Calculated properties

We ran AM05 on a neutral Mg vacancy defect (VMg) (next to 3 Ag, 1 Ga and 10 Mg) in Mg$_6$Ag$_2$Ga in P-3m1 (supercell of 36 atoms) and found that its D(E) averaged from about 0.4 eV below to about 0.4 eV above E$_F$ is 0.315 states/eV per atom. When substitutional Hf on the Zr site (HfZr) (14-fold site) in Zr$_6$RuBi$_2$ in P31m (1/18 substitution) is calculated with r²SCAN, the D(E) averaged from about 0.4 eV below to about 0.4 eV above E$_F$ is 0.845 states/eV per atom. We ran HSE on a neutral As vacancy defect (VAs) in LaRhAsO in P4/nmm (supercell of 32 atoms) and found that its D(E) averaged from about 0.4 eV below to about 0.4 eV above E$_F$ is 0.261 states/eV per atom. We ran OFR2 on substitutional In on the Mg site (InMg) (next to 8 Mg and 4 Sc) in Mg$_5$Sc$_4$ in I4/mmm (10% In-doped) and found that its D(E) averaged from about 0.4 eV below to about 0.4 eV above E$_F$ is 0.943 states/eV per atom. When substitutional Cd on the In site (CdIn) (site 1 of 5) in Cu$_{11}$In$_9$ in P2/m (1/18 substitution) is calculated with r²SCAN, the D(E) averaged from about 0.4 eV below to about 0.4 eV above E$_F$ is 0.245 states/eV per atom. We ran optB88-vdW on a neutral Pd-on-Bi antisite in Bi2Pd in Fm-3m (24-atom cell) and found that its D(E) averaged from about 0.4 eV below to about 0.4 eV above E$_F$ is 0.542 states/eV per atom. When Pt$_5$Pd$_2$Zn in Pbam is calculated with vdW-DF3-opt1, the D(E) averaged from about 0.4 eV below to about 0.4 eV above E$_F$ is 1.112 states/eV per atom. We ran HSE on MgAgSe$_2$O$_6$ in C2/m and found that its D(E) averaged from about 0.4 eV below to about 0.4 eV above E$_F$ is 0.177 states/eV per atom. When NbPd14Au in P4/mmm is calculated with r²SCAN, the D(E) averaged from about 0.4 eV below to about 0.4 eV above E$_F$ is 1.022 states/eV per atom. We ran r2SCAN+rVV10 on a neutral Zn-on-Cr antisite (ZnCr) in ZnCr$_2$Te$_4$ in Fd-3m (supercell of 28 atoms) and found that its D(E) averaged from about 0.4 eV below to about 0.4 eV above E$_F$ is 0.229 states/eV per atom, its spin polarisation near the Fermi level is 36.33 %, its net spin magnetisation per cell is 20.31 Bohr magnetons and its largest local magnetic moment (spin contribution) is 3.248 Bohr magnetons. When a neutral Ti vacancy defect (VTi) (15-fold site) in Ti$_3$SnN in Cmcm (supercell of 30 atoms) is calculated with r²SCAN, the D(E) averaged from about 0.4 eV below to about 0.4 eV above E$_F$ is 0.577 states/eV per atom. We ran SG4 on a neutral Zn-on-Cu antisite (ZnCu) in Mg$_2$Cu$_3$Zn in P6$_3$/mmc (supercell of 36 atoms) and found that its D(E) averaged from about 0.4 eV below to about 0.4 eV above E$_F$ is 0.335 states/eV per atom.